Computed values

At the r²SCAN + T-matrix and Boltzmann transport level, silicon incorporated on the hafnium sublattice in monoclinic hafnia (q = -2, defect density 1×10²⁰ cm⁻³, RTA at 300 K, without phonon-carrier scattering) (remark: this method missed its lab check on dopants that give free carriers; the defect's scattering is probably a little low; the host's anharmonic force constants fit less well than usual) shows a phonon frequency (below which 50% of the heat is carried) of 2.1 THz and a phonon mean free path (below which 50% of the heat is carried) of 36 nm.

At the r²SCAN with half a core hole level, an O atom (neighbours Zn at 1.82 Å (which has 3 O), Zn at 1.90 Å (4 O), In at 2.14 Å (5 O)) in low-density a-InGaZnO₄ model with ρ = 5.53 g·cm⁻³ (quenched structure 2, no defects, broadening of 1 eV, energy axis shifted so the ZnO peak matches experiment) (remark: such values missed their lab check; a learned potential made the glass) shows an onset of the O K-edge absorption (where the cross-section reaches 0.25 Mb) of 531.56 eV, a centroid of the O K-edge absorption (over 528 to 548 eV) of 538.85 eV, a peak energy of the O K-edge absorption (1st of 3 peaks) of 533.5 eV, a peak energy of the O K-edge absorption (2nd of 3 peaks) of 536.5 eV and a peak energy of the O K-edge absorption (3rd of 3 peaks) of 543.6 eV.

At the r²SCAN+rVV10 level, CF₃/Si(100)-(2×1)-H (one H bonded to each dimer atom) (adsorbed as the whole molecule, 0.85 per square nanometre) (remark: not checked against measurements; at best metastable, as a reacted form is lower in r2SCAN+rVV10; a bond of the surface opens) shows an adsorption energy (negative if bound) of -0.84 eV.

According to RPBE-D3//r²SCAN+rVV10, Si₃H₈ on α-cristobalite SiO₂(101) with 4.9 single silanols per nm² (adsorbed as the whole molecule, 0.61 per square nanometre) (remark: the same calculation in r2SCAN+rVV10 missed its lab check) has an adsorption energy (negative if bound) of -0.41 eV.

According to transition-state theory on rev-vdW-DF2//r²SCAN+rVV10, the reaction [CHO2]* + HfCl4 → Cl* + [CHO2]HfCl3* at a full inhibitor layer of HCOOH (bound by HCOOH → CHO2* + ½ H2; 7.6 per nm²) on bare ruthenium(0001) (surface cell area 1.57 nm², p = 10 Pa) (remark: not checked against measurements; from a constrained structure, not a true saddle; the top may be a constrained point on the way into the layer; with estimated vibrations) has a Arrhenius activation energy of the reaction from the adsorbed state (250 °C) of 0.52 eV, a log10 of the rate constant of the reaction from the adsorbed state in s⁻¹ (250 °C) of 8.1, a log10 of the reverse rate constant in s⁻¹ (250 °C) of 5.4 and a log10 of the forward rate per site in s⁻¹, ignoring the reverse reaction (250 °C) of 0.8.

At the r²SCAN+rVV10 level, the reaction HfCp(NMe2)3 → Hf(C5H5)(NMe2)2* + NMe2* (HfCp(NMe2)3 = (cyclopentadienyl)tris(dimethylamido)hafnium) at a full inhibitor layer of 1-octanethiol (bound by OctSH → C8H17S* + ½ H2; 6.1 per nm²) on bare copper(111) (supercell area of 1.48 nm²) (remark: not checked against measurements; a surface atom is drawn up, over an unknown barrier; from a constrained structure, not a true saddle; its electronic state is in doubt) shows a transition-state energy (relative to the separated reactants) of 4.24 eV, an activation barrier (from the adsorbed state) of 4.72 eV and a shift of the transition-state energy by the inhibitor (inhibited less uninhibited surface, each at its best site) of 5.02 eV.

At the ωB97M-V with measured sublimation enthalpies level, the reaction 3 MoO2Br2(g) + 4 H2(g) → Mo(s) + 2 MoOBr3(g) + 4 H2O(g) (remark: this method missed its lab check) shows a reaction enthalpy at 298 K of -1.96 eV.

According to HSE06, magnesium incorporated on the molybdenum sublattice in molybdenite (molybdenum disulphide) (P6₃/mmc) has a distance from the Mg atom to its nearest neighbour, S (charge 0) of 2.47 Å, a displacement of the Mg atom from the lattice site (charge 0) of 0.01 Å, a distance from the Mg atom to its nearest neighbour, S (charge -1) of 2.47 Å, a displacement of the Mg atom from the lattice site (charge -1) of 0.02 Å, a distance from the Mg atom to its nearest neighbour, S (charge -2) of 2.47 Å and a displacement of the Mg atom from the lattice site (charge -2) of 0.02 Å.